the reaction MoCp(CO)2(NO)* → Mo(CO)2(NO)* + (Cp)* on Mo(321) precovered with 10.8 H per nm² (lateral cell area: 1.67 nm²) was studied in rev-vdW-DF2 (remark: this method missed its lab check on clean surfaces' barriers; the barrier may be far too high, as the path may not begin at the reactant's lowest pose; only an estimate, as no saddle converged), where its saddle-point energy with respect to the gaseous reactant equals -2.02 eV.

Within RPBE//rev-vdW-DF2, the reaction Ir(C2H4)2(Cp)* → Ir(C2H4)(Cp)* + C2H4* on Ir(111) precovered with 5.0 O per nm² (lateral cell area: 1.61 nm²) (remark: any barrier to entering the layer is left out) is found to have a saddle-point energy with respect to the gaseous reactant of 1.84 eV.

the reaction CH3CH2OH* → CH3CHOH* + H* on Rh(111) precovered with 1.9 (MeCp) per nm² (1.57 nm² cell) was studied in rev-vdW-DF2 (remark: this method missed its lab check on clean surfaces' barriers; any barrier to entering the layer is left out), where its saddle-point energy with respect to the gaseous reactant equals 0.03 eV.

HCOOH* → HCOO* + H* on Cp-precovered Ru(101̄5) (1.8 Cp/nm²) (lateral cell area: 1.69 nm²) was studied in RPBE//rev-vdW-DF2 (remark: any barrier to entering the layer is left out), where its saddle-point energy with respect to the gaseous reactant equals -0.09 eV.

the reaction RhF6* → RhF5* + F* on Si-terminated MnP-type RhSi(011) (axes b < a < c) precovered with 3.8 N(CH3)2 per nm² (lateral cell area: 1.58 nm²) was studied in rev-vdW-DF2 (remark: this method missed its lab check on clean surfaces' barriers; the layer rearranges into a higher form than its reference, and a lower one may exist; any barrier to entering the layer is left out), where its saddle-point energy with respect to the gaseous reactant equals -6.52 eV.

Within RPBE//rev-vdW-DF2, the reaction Al(N(CH3)2)3* → Al(N(CH3)2)2* + N(CH3)2* on Al-terminated θ-CuAl2(001) precovered with 3.8 N(CH3)2 per nm² (lateral cell area: 1.83 nm²) (remark: the surface itself rearranges; the layer rearranges into a higher form than its reference, and a lower one may exist) is found to have a saddle-point energy with respect to the gaseous reactant of 3.46 eV and a change in apparent activation energy relative to the clean surface, both measured from the gas phase of 3.94 eV.

Within optB88-vdW//rev-vdW-DF2, the reaction TiF4* → TiF3* + F* on Al-terminated Al3Ti(110) precovered with 15.0 F per nm² (1.4 nm² cell) (remark: the same calculation in rev-vdW-DF2 missed its lab check on clean surfaces' barriers; the layer has a lower arrangement that the search missed; the surface itself rearranges; the layer rearranges into a higher form than its reference, and a lower one may exist; may include a further rebuilding of the surface; a lower path, on which other bonds change too, may exist; only an estimate, as no saddle converged) is found to have a saddle-point energy with respect to the gaseous reactant of 1.88 eV.

the reaction Ni(CH2CHCH2)(Cp)* → Ni(cyclo[CCHCHCHCH])(CH2CHCH2)* + H* on Ni/Si-terminated NiSi(111) precovered with 5.2 Cl per nm² (lateral cell area: 1.16 nm²) was studied in RPBE//rev-vdW-DF2 (remark: the layer rearranges into a higher form than its reference, and a lower one may exist; the search may have missed a lower arrangement of the layer), where its saddle-point energy with respect to the gaseous reactant equals 1.99 eV.

the reaction Sc(Me-amd)Cp2* → Sc(cyclo[CCHCHCHCH])(Me-amd)(Cp)* + H* on Al/Sc-terminated Al3Sc(111) precovered with 2.5 CH3CH(CH2)CH3 per nm² (2.03 nm² cell, Me-amd: N,N'-dimethylacetamidinate) was studied in RPBE//rev-vdW-DF2 (remark: any barrier to entering the layer is left out), where its saddle-point energy with respect to the gaseous reactant equals 2.72 eV.

the reaction Si3H8* → SiH3SiH2* + SiH3* on Si-terminated NiSi2(111) precovered with 7.8 CO per nm² (1.15 nm² cell) was studied in optB88-vdW//rev-vdW-DF2 (remark: the same calculation in rev-vdW-DF2 missed its lab check on clean surfaces' barriers; the layer has a lower arrangement that the search missed; counts from the reactant's rearranged layer; the top may be too high, as its layer is in a higher form than the reactant's; the layer is metastable; only an estimate, as no saddle converged), where its saddle-point energy with respect to the gaseous reactant equals 0.88 eV and its change in apparent activation energy relative to the clean surface, both measured from the gas phase equals 0.57 eV.

Within RPBE//rev-vdW-DF2, the reaction Ru(Me-amd)2(CO)2* → Ru(Me-amd)(CO)2* + Me-amd* on Al-terminated RuAl(100) precovered with 2.5 CH3 per nm² (1.61 nm² cell, Me-amd: N,N'-dimethylacetamidinate) (remark: the barrier may be far too high, as the path may not begin at the reactant's lowest pose; any barrier to entering the layer is left out; DFT didn't follow the whole path) is found to have a saddle-point energy with respect to the gaseous reactant of 0.38 eV.

Within rev-vdW-DF2, Si₂H₆* splitting into 2 SiH₃* on Si-terminated TaSi₂(101̄2) precovered with 15.7 F per nm² (lateral cell area: 1.53 nm²) (remark: this method missed its lab check on clean surfaces' barriers; the layer has a lower arrangement that the search missed; the barrier may be too high, as the path starts above the reactants' lowest state; the surface itself rearranges; counts from the reactant's rearranged layer; the top may be too high, as its layer is in a higher form than the reactant's; the search may have missed a lower arrangement of the layer; may include a further rebuilding of the surface; a lower path, on which other bonds change too, may exist) is found to have a saddle-point energy with respect to the gaseous reactant of 1.29 eV.